First-principles data

amorphous InGaZnO4 with 6.9 OH/nm², reaction HfCp(NMe2)3 → Hf(C5H5)(NMe2)2* + NMe2* (with further changes of bonds; HfCp(NMe2)3 = (cyclopentadienyl)tris(dimethylamido)hafnium), 1.16 nm² of surface per supercell; rev-vdW-DF2//r2SCAN+rVV10 (remark: not checked against measurements; one patch of a glass that a learned potential made; other bonds change too; the slab has a lower form); reaction energy with the products still adsorbed, referenced to the separated reactants -1.23 eV
bare Cu(111), tris(acetylacetonato)rhodium adsorbed, 1.48 nm² cell; optB88-vdW//r2SCAN+rVV10 (remark: not checked against measurements; a lower, reacted state exists); molecular adsorption energy (negative if bound) -0.80 eV
methylated a-SiO2 representing SiOCH, with surface densities of 2.8 nm⁻² for Si-CH3 and 1.4 nm⁻² for OH, reaction O-H* + Cu(hfac)2 → O-Cu(hfac)* + Hhfac (Cu(hfac)2 = bis(hexafluoroacetylacetonato)copper) at a full inhibitor layer of (dimethylamino)trimethylsilane (bound by SiMe3(NMe2) + H* → SiC3H9* + C2H7N; 0.7 per nm²), surface cell area 1.45 nm², p = 10 Pa; transition-state theory on HSE06-D3(BJ)//r2SCAN+rVV10 (remark: not checked against measurements; no saddle was found; one patch of a glass that a learned potential made; the products lie above the transition state; the slab may have a lower form; with estimated vibrations); log10 of the reactive sticking probability at 250 °C -11.7
uncovered cubic TaN(100) in a distorted form, pentakis(dimethylamido)tantalum adsorbed on a full inhibitor layer of aniline (bound by aniline → C6H6N* + ½ H2; 3.9 per nm²), less one molecule per cell,, 1.54 nm² of surface per supercell; transition-state theory on rev-vdW-DF2//r2SCAN+rVV10 (remark: not checked against measurements; its electronic state is in doubt; the ideal slab's distortion is peculiar to this cell; with estimated vibrations); molecular desorption activation energy from the local Arrhenius slope at 250 °C 0.75 eV; log10 of the rate coefficient for molecular desorption in s⁻¹ at 150 °C 10.7; log10 of the rate coefficient for molecular desorption in s⁻¹ at 250 °C 12.4
4H-SiC(0001) with each outermost Si atom capped by a single OH, reaction O-H* + Hf(NEtMe)4 → O-Hf(NEtMe)3* + HNEtMe (Hf(NEtMe)4 = tetrakis(ethylmethylamido)hafnium), surface cell area 1.80 nm², p = 10 Pa; transition-state theory on HSE06-D3(BJ)//r2SCAN+rVV10 (remark: r2SCAN+rVV10 missed its lab check on sticking probabilities; on the hexagonally stacked one of this polytype's two terraces); Arrhenius activation energy of the reaction from the adsorbed state at 250 °C 0.10 eV; common logarithm of the forward reaction rate coefficient (per second, from the adsorbed state) at 250 °C 11.4; log10 of the back-reaction rate constant in s⁻¹ at 250 °C 10.5; log10 of the reactive sticking probability at 250 °C -1.2
amorphous HfO2 with 6.7 OH/nm², trimethylindium adsorbed on a full inhibitor layer of aniline (bound by aniline + OH* → C6H6N* + H2O; 4.2 per nm²), 1.19 nm² of surface per supercell; rev-vdW-DF2//r2SCAN+rVV10 (remark: not checked against measurements; one patch of a glass that a learned potential made); molecular adsorption energy (negative if bound) -0.53 eV
clean TiN(100), reaction [C6H6N]* + Mo(CO)6 → [C6H6N]Mo(CO)5* + CO at a full inhibitor layer of aniline (bound by aniline → C6H6N* + ½ H2; 4.5 per nm²), surface cell area 1.78 nm², p = 10 Pa; transition-state theory on rev-vdW-DF2//r2SCAN+rVV10 (remark: not checked against measurements; from a constrained structure, not a true saddle; with estimated vibrations); common logarithm of the forward reaction rate coefficient (per second, from the adsorbed state) at 250 °C -41.3
amorphous MoO3 with 4.1 × 10¹⁴ OH/cm² (model of Mo native oxide), reaction MoCl5 → MoCl4* + Cl* at a full inhibitor layer of bis(dimethylamino)dimethylsilane (bound by SiMe2(NMe2)2 + H* → SiC4H12N* + C2H7N; 2.0 per nm²), less one molecule per cell,, surface cell area 1.46 nm², p = 10 Pa; transition-state theory on HSE06-D3(BJ)//r2SCAN+rVV10 (remark: not checked against measurements; its electronic state is in doubt; one patch of a glass that a learned potential made; the reference layer relaxed to a lower form; the top may be a constrained point on the way into the layer; with estimated vibrations); common logarithm of the forward reaction rate coefficient (per second, from the adsorbed state) at 400 °C 4.6